Computed values

compound	case	method	remark	A_iso(²⁹Si) [MHz]	²⁹Si anisotropic HFCC A_aniso (A∥ = A_iso + 2A_aniso) [MHz]
β-trisilicon tetranitride	substitutional titanium impurity at the silicon site, charge -1, spin 1/2, about Cs symmetry, nucleus: Si with 4 N at 1.67 to 1.74 Å, 2.99 Å from the atom with the most spin, mean of 2 alike	r²SCAN on HSE06 geometries	the isotropic part lacks core polarization	-42.4	-2.01
elemental silicon (Si)	defect pair of a substitutional tin impurity and the iron interstitial, charge +1, spin 3/2, about C2v symmetry, nucleus: Si with 4 Si at 2.35 to 2.36 Å, 4.77 Å from the atom with the most spin, mean of 2 alike	HSE	the isotropic part lacks core polarization	2.68	-0.07